Simulation summary

C2 Si1 Ta1 (P3m1), biaxially strained by +1.5% in the (0001) plane; MACE-MPA-0 (machine-learned potential); elastic strain energy 5.601 meV atom⁻¹; ⟨σ$_{∥}$⟩ (tension positive) 4.733 GPa
cubic tungsten trioxide; DFT-PBE; lowest ω$_{opt}$(Γ) (< 0 if imaginary) -287.9 cm^-1
Au1 K4 Mn1 O5 (Cmcm); PBE+U; magnetization M 0.36 μB per atom
HfTe5, sheet; SevenNet-l3i5 (machine-learned potential); enthalpy of formation -0.47 eV/atom